{"compound": "Ba3Ti2SnO9", "space_group": "Cmmm", "system": "-3% biaxial strain in the (001) plane, other dimensions held", "method": "DFT-PBE", "remark": "doubtful", "harmonic mean of the directional hole effective masses [mₑ]": 1.122, "energy relative to the unstrained structure [meV per atom]": 32.21}
{"compound": "NaBaHfBiO6", "space_group": "F-43m", "system": "-1.5% uniaxial strain along [110]", "method": "DFT-PBE", "remark": "doubtful", "harmonic mean of the directional hole effective masses [mₑ]": 1.470}
{"compound": "CdMnSe2", "space_group": "Cm", "system": "+2.25% uniaxial strain along [001]", "method": "DFT (LDA)", "remark": "doubtful", "harmonic mean of the directional hole effective masses [mₑ]": 0.357}
{"compound": "Hf2SnGeO8", "space_group": "Cmmm", "system": "+1.5% biaxial strain in the (010) plane", "method": "rev-vdW-DF2", "harmonic mean of the directional hole effective masses [mₑ]": 1.800}
{"compound": "β-lithium antimonide", "system": "-2.4% biaxial strain in the (111) plane", "method": "DFT-PBE", "harmonic mean of the directional hole effective masses [mₑ]": 0.286, "energy relative to the unstrained structure [meV per atom]": 7.001, "average in-plane stress (tensile positive) [GPa]": -2.621}
{"compound": "ScLuTa2O8", "space_group": "Imm2", "method": "LAK", "harmonic mean of the directional hole effective masses [mₑ]": 2.215}
{"compound": "CaMnO2", "space_group": "I41/amd", "method": "DFT (LDA)", "remark": "doubtful", "harmonic mean of the directional hole effective masses [mₑ]": 1.332}
{"compound": "LiGeTaO5", "space_group": "C2/c", "system": "+2.4% uniaxial strain along [010], other dimensions held", "method": "DFT-PBEsol", "remark": "doubtful", "harmonic mean of the directional hole effective masses [mₑ]": 3.531}